Compound & Space group & Case & Functional & Remark & Result \\
\hline
ZrSrBa5O8 & Immm & - & SevenNet-l3i5 (machine-learned potential) & - & bulk modulus 72 GPa \\
(11-20) Sr2P surface & R-3m & 8.8 Å film & r2SCAN+SOC & - & electron affinity 2.4 eV \\
(10-10) Pb2K2Ge2O7 surface & P-3 & 15.0 Å film & DFT-PBEsol & - & ionization energy 4.8 eV \\
(10-10) VZr2C surface & P6_3/mmc & 11.1 Å film & DFT-r2SCAN & doubtful: the cells may differ in a second way, such as a distortion that only some of them made, so their differences needn't come from the stated change & net magnetic moment 0.1 μB/atom \\
copper(I) tetracyanoborate (CuBC4N4) & P-43m & Mo(Cu), 1 in 4 & BLYP+U & doubtful & calculated widest gap near the Fermi level 1.139 eV \\
ordered Hf0.5Zr0.5O2 & I4_1/a & - & HSE06@PBE & - & calculated widest gap near the Fermi level 6.298 eV; calculated gap between filled and empty levels 6.298 eV \\
dititanium nitride (Ti2N) & P-31m & (10-11)-oriented surface, 9.7 Å film & MACE-MPA-0 (machine-learned potential) & - & surface energy 2.2 J/m2 \\
Cs3RbLi4Si2O8 & P1 & - & MS-PBEl & doubtful: it includes the strain energy of another functional's geometry & energy of mixing from Rb2Li2SiO4 and Cs2Li2SiO4 in the P-1 structure 1.978 meV/atom \\
Al2Th2C3 & Pnnm & - & PET-MAD-S 1.6 (machine-learned potential) & - & volume 16 Å³/atom \\
ordered W0.75Mo0.25Se0.5Te1.5 & P3m1 & neutral W(i), 36-atom cell, from the pure elements & DFT-HSE06 & doubtful: it includes the strain energy of another functional's geometry & formation energy 3.8 eV \\
beta-InSe & P63/mmc & Cd substituting for Se, 1 in 16 & vdW-DF2 & doubtful & substitution energy 1.7 eV \\
InBi3O6 & R-3 & As(O) (4-fold site), 1 in 24 & r2SCAN+D3(BJ)-ATM & - & calculated widest gap near the Fermi level 1.225 eV; calculated gap between filled and empty levels 0.655 eV \\
Co9ThSi2 & I4_1/amd & neutral V(Si), 24-atom cell, from the pure elements & DFT-r2SCAN & - & formation energy 2.4 eV \\
TiNb & P4/nmm & (110) surface, 4.6 Å film & DFT-r2SCAN & - & surface energy 2.0 J/m2 \\
Sn2NbTe4Se2 & C2/m & - & rev-vdW-DF2 & - & density of states within about 0.4 eV of the Fermi level 0.479 states/eV per atom \\
(100) AuYO surface & P4/nmm & 3.8 Å film & DFT-r2SCAN & - & electron affinity 3.3 eV \\